{"formula": "polar orthorhombic (Pca21) HfO2 with Ce on 6.25% of the cation sites", "case": "(111) film at +1% biaxial strain, one quasi-random Hf30Ce2O64 cell, single domain, axis 1 the long one and 3 along the polarization as counted from fluorite", "xc": "r²SCAN+rVV10", "remark": "not checked against measurements", "piezoelectric constant e33 [C/m²]": -1.39, "piezoelectric constant e31 [C/m²]": -1.87, "piezoelectric constant e32 [C/m²]": -1.49, "piezoelectric constant e15 [C/m²]": -0.27, "piezoelectric constant e24 [C/m²]": 0.63}
{"formula": "I substituting for one Pd atom at a depth of 1.9 Å in Pd(100)", "xc": "rev-vdW-DF2", "height of I above the clean surface's top atoms [Å]": -1.39, "displacement of I from the lattice site [Å]": 0.55, "distance from I to the nearest Pd [Å]": 2.64, "Bader charge of I [e]": 0.45, "largest displacement of a host atom [Å]": 0.25}
{"formula": "the aqueous oxidation of the Si-Ge bond of Si(GeH3)2(OH)-GeH3 (a cluster model of SiGe) by H2O2", "case": "3 further explicit waters, etchant at 1 mol/L, multistep oxidation", "xc": "ωB97M-V/SMD//B3LYP-D4", "remark": "this method missed its lab check", "electronic energy of the reactant complex relative to the separated reactants [kJ/mol]": -37.7, "electronic energy of the first transition state relative to the separated reactants (Si-O forms and H transfer) [kJ/mol]": 20.8, "electronic energy of the first intermediate relative to the separated reactants (adduct) [kJ/mol]": 18.7, "electronic energy of the second transition state relative to the separated reactants (H transfer) [kJ/mol]": 34.2, "electronic energy of the second intermediate relative to the separated reactants (adduct) [kJ/mol]": 16.4, "electronic energy of the third transition state relative to the separated reactants (Ge-O forms, Si-Ge breaks, O-O breaks and 3 H transfers) [kJ/mol]": 38.7}
{"formula": "bare Mo(110) surface", "case": "reaction Mo(cht)(CO)3 → Mo(cht)(CO)2* + CO* (Mo(cht)(CO)3 = tricarbonyl(cycloheptatriene)molybdenum) at a full inhibitor layer of pyridine (bound by pyridine → C5H4N* + ½ H2; 4.6 per nm²), 1.54 nm² surface unit cell", "xc": "r²SCAN+rVV10", "remark": "not checked against measurements; a spectator ligand has slipped on or left its metal; from a constrained structure, not a true saddle; the inhibitors move aside, over an unknown barrier; the top may be a constrained point on the way into the layer", "transition-state energy (relative to the separated reactants) [eV]": 2.39, "shift of the transition-state energy by the inhibitor (inhibited less uninhibited surface, each at its best site) [eV]": 8.00}
{"formula": "O-deficient, Sr-doped monoclinic Hf0.5Zr0.5O2 (P21/c), 9.38% of cation sites holding Sr and 4.69% of O sites empty for charge neutrality", "case": "stress-free, Zr15Hf14Sr3O61 SQS supercell, one configuration", "xc": "DFT (LDA)", "remark": "not checked against measurements", "shortest edge of the pseudocubic cell [Å]": 5.113, "middle edge of the pseudocubic cell [Å]": 5.166, "longest edge of the pseudocubic cell [Å]": 5.253}
{"formula": "amorphous Al2O3 with 7.2 OH per nm²", "case": "methoxytrimethylsilane adsorbed, 1.11 nm² cell, gas at 10 Pa", "xc": "transition-state theory on ωB97M-V//r²SCAN+rVV10", "remark": "not checked against measurements; one patch of a glass that a learned potential made; the slab has a lower form", "log10 of the equilibrium fractional coverage by the intact molecule, ignoring reactions (250 °C)": -3.6}
{"formula": "otherwise hydrogen-terminated Ge(001) 2x1 surface whose outermost substrate layer is Si", "case": "reaction Cl* + H* → HCl(g) (recombinative desorption) at neighbouring atoms of two dimers in one row (Si-Cl and Si-H), surface cell area 2.56 nm²", "xc": "r²SCAN+rVV10", "remark": "a state with two lone dangling bonds may have a lower, spin-polarized form", "zero-point correction to the reaction energy (to the separated products) [eV]": -0.07}
{"formula": "gas-phase ion-pair formation e⁻ + HfCpCl3 → HfCl3⁺ + Cp⁻ + e⁻", "xc": "B2GP-PLYP-D3(BJ)//ωB97X-D3(BJ)", "remark": "not checked against measurements", "thermochemical threshold energy at 0 K [eV]": 10.61}
{"formula": "amorphous oxide with a metal composition of In:Ga:Zn = 1:1:2", "case": "O atom (bonded to 1 In and 3 Zn; 3.79 Å from the defect) at an O vacancy holding one H (charge +1; as H on metal; the missing O was bonded to 1 In, 1 Ga and 2 Zn; nearest metals Zn at 1.9 Å, Ga at 1.9 Å, In at 2.2 Å, Zn at 2.4 Å and In at 3.4 Å)", "xc": "DFT (r2SCAN)", "remark": "not checked against measurements; a learned potential made the glass; without the cell's charged background, about 0.2 eV higher per unit of positive charge; with the core hole its sign may differ", "initial-state O 1s binding-energy shift (relative to its element's mean in the defect-free film) [eV]": -0.41, "initial-state O 1s binding-energy shift (relative to the same atom without the defect) [eV]": -0.12}
{"formula": "hydroxyl-covered monoclinic ZrO2(-111) with a bridging OH density of 4.5 × 10¹⁴ cm⁻²", "case": "C atom (in C5H7O2; bonded to O and 2 C; one of 2 alike) of reacted acetylacetone (enol) (split into C5H7O2 (on Zr) and H (on O)), surface coverage 0.75 nm⁻²", "xc": "r²SCAN on r²SCAN+rVV10 geometries", "remark": "other products may be lower", "Bader charge of C (ground state) [e]": 0.76, "range of the initial-state C 1s shifts over the like atoms (highest less lowest) [eV]": 0.11}
{"formula": "Mo(NH)Br(ad) → Mo(NH)(ad) + Br(ad) on β-Mo2N(001) (Mo/N-terminated)", "xc": "harmonic transition-state theory on RPBE//rev-vdW-DF2", "remark": "the saddle has no imaginary mode on a rigid slab; the program warned about an electronic state", "log10 of the forward rate constant in s⁻¹ (200 °C)": 4.2, "log10 of the forward rate constant in s⁻¹ (300 °C)": 5.7, "log10 of the forward rate constant in s⁻¹ (400 °C)": 6.8}
{"formula": "zinc monoxide", "case": "defect pair of Al substituting for Zn and a missing Zn atom, charge +1, spin 1, about Cs symmetry, nucleus: O with 3 Zn at 2.00 to 2.01 Å, with the most spin, mean of 2 alike", "xc": "r²SCAN on HSE06 geometries", "remark": "in a test radical the isotropic part was over 25% off the all-electron value", "isotropic ¹⁷O hyperfine coupling a [MHz]": -35.0, "axial ¹⁷O hyperfine coupling b (A∥ = a + 2b) [MHz]": -41.7}
{"formula": "gallium(III) antimonide", "case": "P substituting for Ga", "xc": "DD-RSH-CAM", "lowest stable charge [e]": 0.00}
{"formula": "reaction SiF2I(g) → SiFI(g) + F(g)", "xc": "PBE0-D3(BJ)//ωB97X-D3(BJ)", "remark": "not checked against measurements", "bond dissociation energy at 0 K [eV]": 4.66}
{"formula": "WCl6 + BH3 → WHCl5 + BH2Cl ligand-exchange transition state in the gas phase", "case": "singlet channel, step 1 out of 2", "xc": "ωB97X-V", "magnitude of the imaginary frequency [cm-1]": 184, "total Hirshfeld charge on the first reactant's atoms [e]": 0.30}
{"formula": "Pca2_1 Hf0.5Zr0.5O2 (110) slab in vacuum (12 cation layers)", "case": "polar axis along c, alternating Hf and Zr planes, clean surfaces", "xc": "one-shot HSE06 on r²SCAN+rVV10 orbitals and geometries", "remark": "this method missed its lab check; the k-mesh can miss a band edge", "ionisation energy (from the bulk band edge, mean of both faces) [eV]": 6.91}